Simulation summary

YNi2Al [P4/mmm] (on the lattice of ScNi2Al) was studied in r²SCAN, where its ⟨dNN⟩ equals 2.534 Å and its average distance from the Y site to its 14 nearest neighbors equals 2.882 Å.
Within r²SCAN+D3(BJ), monoclinic Au3Ga3SSe5 [Cm] (on the lattice of In3Ga3SSe5) is found to have a ⟨dNN⟩ of 2.423 Å and an average distance from the Au site to its 4 nearest neighbors of 2.704 Å.
orthorhombic NbVPt8 intermetallic [Cmmm] (on the lattice of NbVAu8) was studied in r²SCAN, where its ⟨dNN⟩ equals 2.826 Å and its average distance from the Pt site to its 12 nearest neighbors equals 2.919 Å.
Within r²SCAN, monoclinic Hf2HgI2Br2 [C2/m] (on the lattice of Ti2HgI2Br2) is found to have a ⟨dNN⟩ of 2.933 Å and an average distance from the Hf site to its 8 nearest neighbors of 2.906 Å.
Within r²SCAN, rhombohedral gallium aluminum selenide (GaAlSe3) [R3c] (on the lattice of GaAlS3) is found to have a ⟨dNN⟩ of 2.379 Å and an average distance from the Se site to its 4 nearest neighbors of 2.441 Å.
orthorhombic La2Ag2Al intermetallic [Immm] (on the lattice of Ca2Ag2Al) was studied in GGA-PBEsol, where its ⟨dNN⟩ equals 2.849 Å and its average distance from the La site to its 15 nearest neighbors equals 3.432 Å.
Within r²SCAN, trigonal Sc2Cu3Zn intermetallic [P-3m1] (on the lattice of Sc2Ir3Zn) is found to have a ⟨dNN⟩ of 2.661 Å and an average distance from the Cu site to its 8 nearest neighbors of 2.725 Å.
Within GGA-PBEsol, triclinic aluminum germanide (Al5Ge3) [P1] (on the lattice of Si5Ge3) is found to have a ⟨dNN⟩ of 2.806 Å and an average distance from the Al site to its 4 nearest neighbors of 2.857 Å.
Within r²SCAN, rhombohedral ordered Sn0.2Si0.8 [R-3m] (on the lattice of GeSi4) is found to have a ⟨dNN⟩ of 2.322 Å and an average distance from the Sn site to its 4 nearest neighbors of 2.460 Å.
Within r²SCAN+rVV10, SrPbCd2O2S2 [P3m1] (on the lattice of SrPbZn2O2S2) is found to have a ⟨dNN⟩ of 2.240 Å and an average first-shell bond length around the Cd site of 2.073 Å.
Within r²SCAN, Be3CdZn3Se7 [R3m] (on the lattice of Be3CdZn3S7) is found to have a ⟨dNN⟩ of 2.221 Å and an average first-shell bond length around the Se site of 2.257 Å.
trigonal LaPbSbO6 [P312] (+2% biaxial strain in the (11-20) plane, other dimensions held) was studied in r²SCAN, where its ⟨dNN⟩ equals 2.083 Å, its shortest Pb–neighbor distance in the first coordination shell equals 2.180 Å and its longest Pb–neighbour distance in the first coordination sphere equals 2.198 Å.